{"compound": "m-ZrO2(-111) hydroxylated with 4.5 bridging OH nm⁻²", "system": "reaction O-H* + Ru(tmm)(CO)3 → O-Ru(CO)3(tmm·H)* (Ru(tmm)(CO)3 = tricarbonyl(trimethylenemethane)ruthenium) at a full inhibitor layer of butanethiol (bound by BuSH + OH* → C4H9S* + H2O; 3.0 per nm²), supercell area of 1.33 nm²", "method": "HSE06-D3(BJ)//r2SCAN+rVV10", "remark": "not checked against measurements", "ETS − E(separated reactants) [eV]": 0.54, "activation barrier from the adsorbed state [eV]": 1.44, "TS energy on the inhibited surface relative to that on the uninhibited surface, each at its best site [eV]": 0.35}
{"compound": "a-InGaZnO4 cooled at a rate of 3 × 10¹² K/s", "system": "O atom (of a hydroxyl; neighbours Zn at 1.97 Å (which has 4 O), In at 2.12 Å (6 O); H at 0.971 Å; 0.97 Å from the defect) at interstitial H (charge +1; as a hydroxyl; nearest metals Zn at 2.4 Å, In at 2.7 Å, Zn at 2.9 Å, Ga at 3.0 Å and Zn at 3.0 Å)", "method": "LAK ΔSCF on r2SCAN geometries", "remark": "a learned potential made the glass; includes a lasting rearrangement of the glass; without the cell's charged background, about 0.2 eV higher per unit of positive charge", "EB(O 1s) − ⟨EB(O 1s, defect-free film)⟩ [eV]": 1.27}
{"compound": "bare Cu(100)", "system": "ordered monolayer of the alkyne C14H26 (R-C≡CH → RCC* + ½ H2, R = dodecyl), 5.26 molecules per nm², 2 per cell", "method": "r2SCAN+rVV10 on rev-vdW-DF2 geometries", "remark": "this kind of calculation missed its lab check; such changes were mostly too negative", "work function change upon coating [eV]": -2.03}
{"compound": "initially bare Ge(100), with buckled dimers (p(2×2)), after adsorbing 1.6 F per nm²", "system": "removal of one surface atom as GeF(g), 1.28 nm² cell", "method": "HSE06//r2SCAN+rVV10", "remark": "not checked against measurements; an upper bound", "removal energy of the most easily removed site found, with surface species providing any ligands [eV]": 4.21}
{"compound": "isolated neutral La–Hf atom pair", "system": "lowest-lying state found, measured from the free-atom dissociation limit", "method": "scalar-relativistic PBE0", "remark": "not checked against measurements; lacks spin-orbit coupling, which matters here", "interatomic potential at 1.8 Å [eV]": 7.360, "interatomic potential at 2 Å [eV]": 1.129, "interatomic potential at 2.2 Å [eV]": -1.617, "interatomic potential at 2.4 Å [eV]": -2.445}
{"compound": "the gas-phase dissociative ionization e⁻ + Ni(MeCp)F → Ni(MeCp)⁺ + F + 2 e⁻", "method": "B2GP-PLYP-D3(BJ)//ωB97X-D3(BJ)", "remark": "not checked against measurements; a ground state's spin is unsure", "thermodynamic threshold (T = 0 K) [eV]": 11.88}
{"compound": "amorphous In-Zn oxide (In:Zn = 1:5)", "system": "O atom (bonded to 3 In and 1 Zn; 3.51 Å from the defect) at an O vacancy holding one H (charge -1; as H on metal; the missing O was bonded to 1 In and 3 Zn; nearest metals Zn at 1.8 Å, Zn at 2.2 Å, In at 2.3 Å, Zn at 2.5 Å and Zn at 3.1 Å)", "method": "DFT (r2SCAN)", "remark": "not checked against measurements; a learned potential made the glass; it may ionize in a larger cell; metals trap two of the electrons, and in HSE06 such forms are almost never as stable as charge +1; without the cell's charged background, about 0.2 eV higher per unit of positive charge; with the core hole its sign may differ", "ΔEB(O 1s, initial state) with respect to the pristine-film O average [eV]": -0.11, "initial-state ΔBE(O 1s) vs. the same atom without the defect [eV]": -0.10}
{"compound": "monoclinic As2Se3", "system": "Mo at the As position, Wyckoff position 4e, coordinated by 3 Se at 2.43 Å on average", "method": "DD-RSH-CAM", "remark": "a lower state may be missing; less sure for a partly filled d or f shell", "trap level Et − Ev (+/0) [eV]": 0.45, "trap depth Ec − Et (+/0) [eV]": 1.74, "trap level Et − Ev (0/−) [eV]": 1.86, "trap depth Ec − Et (0/−) [eV]": 0.32}
{"compound": "Hf0.5Zr0.5O2:Sr (Pca2₁, 3.12% cation-site substitution, 1.56% of O sites vacant for charge balance)", "system": "(111) film with εxx = εyy = 0% in the film plane, one quasirandom Zr16Hf15SrO63 supercell, monodomain, index 1 for the long axis, index 3 for the polarization direction relative to fluorite", "method": "DFT (LDA)", "remark": "not checked against measurements", "effective thin-film piezoelectric coefficient d33,f (substrate-clamped, along the surface normal) [pm/V]": -2.18}
{"compound": "surface of dried amorphous SiO2, with exposed Si atoms under strain and 1.4 free OH per square nanometre", "system": "C atom (in C3H8N; bonded to 3 H and N) of reacted Zr(NEtMe)4 (split into C9H24N3Zr (on O and Si) and C3H8N (on Si)), adsorbed at an areal density of 0.69/nm²", "method": "PBEsol ΔSCF on r2SCAN+rVV10 geometries", "remark": "its lab check passed, but had no case like this; one small patch, and a learned potential made the glass; the surface is metastable, as it has a lower form; other products may be lower", "C 1s core-electron binding energy (CEBE) from the adsorbate-free substrate's vacuum level on a scale anchored to one measured line [eV]": 290.34}
{"compound": "α-GaN", "system": "B–vacancy complex (B_Ga–V_Ga), net magnetization 3 μB (q = 0), 2 μB (q = -1), metastable geometry for q = -1", "method": "HISS", "remark": "the spin is unsure; such values missed their lab check", "full width at half maximum of the emission band at 0 K for electron capture at charge 0 [eV]": 0.44, "spectral width of the emission at T = 0 K (h⁺ capture, initial q = -1) [eV]": 0.41}
{"compound": "free-standing HfO2 slab (parent phase: polar orthorhombic Pca21, orientation: (001), cation layers: 6)", "system": "polar axis c, 1×2 cell, with 2 × (OH⁻ added on the positive face and H⁺ added on the negative face), doped with 1 La for Hf and 1 F for O per 52 Å² cell, dopants in the middle layers", "method": "r2SCAN+rVV10", "remark": "not checked against measurements", "solution energy (taking up hexagonal La2O3 and HF and giving off monoclinic HfO2 and H2O) [eV per La]": -0.883}